First-principles data

When ZrPtS2Te2 (Cm) is calculated with PBEsol, the mean distance d_avg of the 6 nearest atoms from the Zr site is 2.725 Å. When SnZrGe2O8 (P2/m) is calculated with PBEsol, the mean distance d_avg of the 6 nearest atoms from the Zr site is 2.076 Å. When Zr3GeO8 (C2/m) is calculated with PBE, the mean distance d_avg of the 6 nearest atoms from the Zr site is 2.112 Å. We ran PBEsol on ZrLa2CaO6 (P21/c) and found that its mean distance d_avg of the 6 nearest atoms from the Zr site is 2.101 Å. We ran PBEsol on TiWMoZrO8 (Pm) and found that its mean distance d_avg of the 6 nearest atoms from the Zr site is 2.079 Å.